At the HSE06 level, a Si_B center in zinc blende boron nitride (spin-polarized, total moment 0 μB at charge state +1 and 1 μB at charge state 0) (remark: one charge is never the lowest (negative U); the carrier changes its orbital on the way; depends on the cell's size; such barriers missed their lab check, and real ones can be far lower) shows a classical electron trapping barrier from configuration-coordinate potential energy curves, defect charge +1 before capture of 0.04 eV and a Marcus barrier for conduction-band electron capture by the +1 charge state of 0.04 eV.
At the DD-r²SCAN level, v_Hf-W_Hf in monoclinic hafnium dioxide (P21/c, no. 14) (spin-polarized, total moment 1 μB at charge state -1 and 0 μB at charge state -2) (remark: one charge is never the lowest (negative U); such barriers missed their lab check, and real ones can be far lower) shows a classical electron trapping barrier from configuration-coordinate potential energy curves, defect charge -1 before capture of 1.63 eV and a Marcus barrier for conduction-band electron capture by the -1 charge state of 1.39 eV.
According to DD-r²SCAN, an Os_Ti center in rutile titanium(IV) oxide (spin-polarized, total moment 0 μB at charge state +4 and 1 μB at charge state +3) (remark: an unsure charge correction; depends on the cell's size; the host also self-traps holes; such barriers missed their lab check, and real ones can be far lower) has a ΔE_b for hole capture, q = +3 (classical, from potential energy curves along the configuration coordinate) of 0.00 eV and a Marcus-theory energy barrier to hole capture, initial charge +3 of 0.00 eV.
According to HISS, Ge_Si-C_Si in alpha-quartz silicon(IV) oxide (P3221, no. 154) (spin-polarized, total moment 1 μB at charge state +1 and 0 μB at charge state 0) (remark: one vibration describes it poorly; the carrier changes its orbital on the way; from an extrapolated curve; such barriers missed their lab check, and real ones can be far lower) has a ΔE_b for hole capture, q = 0 (classical, from potential energy curves along the configuration coordinate) of 0.38 eV and a Marcus-theory energy barrier to hole capture, initial charge 0 of 0.19 eV.
According to HSE06, a Cd_Ti center in antiferrodistortive strontium titanium oxide (spin-polarized, total moment 1 μB at charge state -1 and 0 μB at charge state -2) (remark: one charge is never the lowest (negative U); depends on the cell's size; may include a distortion of the host itself; such barriers missed their lab check, and real ones can be far lower) has a classical electron trapping barrier from configuration-coordinate potential energy curves, defect charge -1 before capture of 0.36 eV.
At the r2SCAN level, a Si_La center in hexagonal lanthanum(III) oxide (spin state with total moment 1 μB for defect charge 0 and 0 μB for defect charge -1, metastable form of the defect at charge 0) (remark: one charge is never the lowest (negative U); such barriers missed their lab check, and real ones can be far lower) shows a classical electron trapping barrier from configuration-coordinate potential energy curves, defect charge 0 before capture of 0.00 eV and a Marcus barrier for conduction-band electron capture by the 0 charge state of 0.00 eV.
At the HSE06 level, N on O's site next to Zn on Ga's site in InGaZnO4 (P2/m) (with its cations ordered, on the O site with 1 Ga + 3 In neighbours at a mean 2.15 Å, net spin 1 μB at charge +3 and 2 μB at charge +2, in a metastable form at charge +2) (remark: it has rearranged away from the named sites; an unsure charge correction; from an extrapolated curve; such barriers missed their lab check, and real ones can be far lower) shows a classical electron trapping barrier from configuration-coordinate potential energy curves, defect charge +3 before capture of 0.14 eV, a Marcus barrier for conduction-band electron capture by the +3 charge state of 0.16 eV and a Marcus-theory energy barrier to hole capture, initial charge +2 of 0.84 eV.
According to r2SCAN, a Nb_Zr center in monoclinic zirconium oxide (spin-polarized, total moment 0 μB at charge state +1 and 1 μB at charge state 0) (remark: from an extrapolated curve; such barriers missed their lab check, and real ones can be far lower) has a classical electron trapping barrier from configuration-coordinate potential energy curves, defect charge +1 before capture of 0.01 eV.
According to r2SCAN, a N_O center in rutile tin(IV) oxide (spin state with total moment 1 μB for defect charge +4 and 2 μB for defect charge +3, metastable form of the defect at charge +4) (remark: it has rearranged away from the named sites; the same atoms are lower as another defect; one charge is never the lowest (negative U); one vibration describes it poorly; one charge would lose its carrier to a band; from an extrapolated curve; such barriers missed their lab check, and real ones can be far lower) has a classical electron trapping barrier from configuration-coordinate potential energy curves, defect charge +4 before capture of 0.32 eV, a Marcus barrier for conduction-band electron capture by the +4 charge state of 0.10 eV, a ΔE_b for hole capture, q = +3 (classical, from potential energy curves along the configuration coordinate) of 1.06 eV and a Marcus-theory energy barrier to hole capture, initial charge +3 of 0.86 eV.
At the DD-r²SCAN level, v_C-O_C in carbon (C) (Fd-3m, no. 227) (spin-polarized, total moment 0 μB at charge state +2 and 1 μB at charge state +1) (remark: may be a broken-symmetry spin state; such barriers missed their lab check, and real ones can be far lower) shows a ΔE_b for hole capture, q = +1 (classical, from potential energy curves along the configuration coordinate) of 0.01 eV and a Marcus-theory energy barrier to hole capture, initial charge +1 of 0.01 eV.
At the DD-r²SCAN level, a Ta_Al center in α-aluminium oxide (R-3c, no. 167) (spin-polarized, total moment 2 μB at charge state 0 and 3 μB at charge state -1) (remark: such barriers missed their lab check, and real ones can be far lower) shows a classical electron trapping barrier from configuration-coordinate potential energy curves, defect charge 0 before capture of 0.36 eV and a Marcus barrier for conduction-band electron capture by the 0 charge state of 0.32 eV.
According to DD-r²SCAN, Si_C-Al_Si in 4H-carborundum (P63mc, no. 186) (on the quasi-cubic site of C and the quasi-cubic site of Si, net spin 1 μB at charge 0 and 0 μB at charge -1) (remark: the pair isn't bound at some charges; from an extrapolated curve; such barriers missed their lab check, and real ones can be far lower) has a ΔE_b for hole capture, q = -1 (classical, from potential energy curves along the configuration coordinate) of 1.16 eV.
At the DD-r²SCAN level, Fe on Ga's site next to Zn on Ga's site in wurtzite GaN (P63mc) (net spin 4 μB at charge 0 and 5 μB at charge -1, in a metastable form at charge 0) (remark: from an extrapolated curve; such barriers missed their lab check, and real ones can be far lower) shows a ΔE_b for hole capture, q = -1 (classical, from potential energy curves along the configuration coordinate) of 0.22 eV.
At the r2SCAN level, v_Zr-v_O in ordered Hf0.5Zr0.5O2 (Pc, no. 7) (on the O sublattice with 2 Hf and 1 Zr neighbours, average bond length 2.11 Å, total magnetization 0 μB for q = +2 and 1 μB for q = +1, in a metastable structure at q = +2) (remark: a lower electronic state was found; one charge would lose its carrier to a band; one vibration describes it poorly; the host also self-traps holes; such barriers missed their lab check, and real ones can be far lower) shows a ΔE_b for hole capture, q = +1 (classical, from potential energy curves along the configuration coordinate) of 0.60 eV.
At the HSE06 level, As on Ga's site in β-Ga2O3 (C2/m) (on the Ga site with 6 O neighbours at a mean 2.00 Å, net spin 1 μB at charge +1 and 0 μB at charge 0, in a metastable form at charge +1) (remark: one charge is never the lowest (negative U); the host also self-traps holes; such barriers missed their lab check, and real ones can be far lower) shows a ΔE_b for hole capture, q = 0 (classical, from potential energy curves along the configuration coordinate) of 0.49 eV and a Marcus-theory energy barrier to hole capture, initial charge 0 of 0.38 eV.
According to HISS, v_N-Ga_Al in wurtzite aluminium nitride (spin-polarized, total moment 0 μB at charge state +3 and 1 μB at charge state +2) (remark: such barriers missed their lab check, and real ones can be far lower) has a ΔE_b for hole capture, q = +2 (classical, from potential energy curves along the configuration coordinate) of 0.01 eV and a Marcus-theory energy barrier to hole capture, initial charge +2 of 0.00 eV.